monoclinic AlBiSe (#11) | HSE06+D3(BJ) (remark: without LO-TO splitting) | ω_max(Γ): 406 cm-1
GeScSbSe (P3m1) | LDA (remark: without LO-TO splitting) | ω_max(Γ): 293 cm-1
cubic CoPtGe (#216) | PET-OMat-S (machine-learned potential) (remark: without LO-TO splitting) | ω_max(Γ): 245 cm-1
cubic Pt3Ga (#221), using the Pt3Sn cell parameters | HISS (remark: without LO-TO splitting) | ω_max(Γ): 165 cm-1